First-principles data

Formula & Space group & System & Theory & Remark & Energy relative to the R3 order with 71% unlike pairs [meV/atom] \\
\hline
actinium cadmium bismuth oxide AcCd$_{2}$BiO$_{6}$ & R3 & ordered R3 structure with 62% unlike-atom pairs & PBEsol & - & 0.459 \\
strontium lanthanum tin oxide SrLa$_{2}$SnO$_{6}$ & R3 & ordered R3 structure with 67% unlike-atom pairs & PBEsol & doubtful: a label or description may not fit the structure that was computed & -8.035 \\
lithium bismuth niobium oxide LiBi$_{2}$NbO$_{6}$ & R3 & ordered R3 structure with 40% unlike-atom pairs & PET-MAD-S 1.6 (machine-learned potential) & doubtful: a label or description may not fit the structure that was computed & 75.46 \\